Computed values

r2SCAN+rVV10//rev-vdW-DF2 gives Mo(cyclo-C(CHCH₃)CHCHCHCHCH)* → Mo* + cyclo-C(CHCH₃)CHCHCHCHCH* on Mo(111) (remark: the same calculation in rev-vdW-DF2 missed its lab check; a much lower path may exist; an earlier saddle may be higher; no saddle, and the path may rise further) an energy of the highest point on the proposed path relative to the adsorbed reactant of 1.13 eV.